DFT results

[r²SCAN-D4//PBE0-D3(BJ)] gas-phase reaction Te(iBu)2 → TeH(iBu) + Me2C=CH2 (remark: not checked against measurements): ΔH_rxn at 298 K = 77.6 kJ mol⁻¹
[r²SCAN with a full core hole] a-In–Ga–Zn–O with cation ratio In:Ga:Zn = 10:1:1, O atom (neighbours In at 2.13 Å (which has 5 O), In at 2.14 Å (5 O), In at 2.16 Å (5 O), In at 2.22 Å (6 O)), quench 3, defect-free, rearranged to lower energy, 1 eV broadening, energies calibrated to expt. ZnO peak (remark: not checked against measurements; a learned potential made the glass): oxygen K-edge photoabsorption cross section at peak 1 of 4 = 0.99 Mb, O K-edge absorption cross section at the 2nd of 4 peaks = 0.68 Mb, σ_abs at the 3rd of 4 O K-edge peaks = 0.65 Mb, O K-edge XAS peak cross-section (peak 4 of 4) = 0.44 Mb